Simulation summary

| compound | case | method | Co–O_OH distance [Å] | shortest Co–O_w bond distance [Å] | longest Co–OH2 bond length [Å] |
|---|---|---|---|---|---|
| aqueous [Co(OH)3(H2O)3] | octahedral, singlet | B3LYP-D4/C-PCM with no outer waters | 1.857 | 2.014 | 2.021 |